According to DFT (PBE), the (110) surface plane of cubic cobalt (Co) (space group Fm-3m) (10.0 Å slab) has a total density of states (TDOS) at E_F of 1.120 states/eV per atom, a near-E_F spin polarization of -74.07 % and a largest atomic spin magnetic moment of 1.881 μ_B.
At the DFT (LDA) level, the (010) surface plane of orthorhombic Au2Ag (space group Immm) (10.2 Å slab) shows an electronic DOS in a window of about ±0.2 eV centered on the Fermi energy of 0.271 states/eV per atom.